[HSE] H_i in the interfacial region of HfSiO4 on Si(001), 0.2 Å into the amorphous HfSiO4 from interface 1, the upper (001) face of Si against HfSiO4, bonded to 1 Hf + 1 Si at charge +1, bonded to 1 Si at charge -1 (remark: one site in one model; shallow levels aren't counted; includes a wider rearrangement of the stack): stable charge across the gap of Si = 1 e
[TASK] an O vacancy near the interface of SiO2 on Si(111), 1.9 Å into the amorphous SiO2 from interface 1, at a site bonded to 2 Si (remark: one site in one model; shallow levels aren't counted): stable charge across the gap of Si = 0.00 e
[TASK] interstitial O near the interface of Si4O5N2 on Si(001), 5.4 Å into the Si from interface 1, bonded to 2 Si at charge 0 (remark: one site in one model; shallow levels aren't counted): stable charge across the gap of Si = 0.00 e
[HSE] dangling bond on twofold Si-coordinated N with F added near the Si3N4/Si(001) interface, 0.4 Å deep in a-Si3N4, measured from interface 1 (remark: one site in one model; shallow levels aren't counted; a lower structure may be missing; its depth differs with its charge): stable charge across the gap of Si = 0.00 e